We ran r2SCAN+rVV10 on one N2 molecule in organosilicate glass (SiCOH) with CH3/Si = 2/3 (Si27C18O45H54 model) (min.-energy site, 1 cell, d(center–nearest atom) = 2.82 Å in pristine glass, min. contact d(N···H) = 2.68 Å) (remark: not checked against measurements; the glass is a bond-switching model) and found that its E_sol (vs. free gas, < 0 if bound) is -0.26 eV and its zero-point vibrational energy (ZPVE) correction to the solution energy is 0.02 eV. When initially bare monoclinic ZrO2(-111), after adsorbing 10.5 HF per nm² (1.33 nm² cell) is calculated with HSE06//r2SCAN+rVV10 (remark: a rebuilt layer, which a real surface needn't reach), the slab VBM vs. vacuum is -7.82 eV and the slab EC relative to the vacuum level is -2.64 eV.